SnSi3S8 in C2 by DFT (PBEsol) → hole effective mass m_h* harmonically averaged over directions 0.797 m_e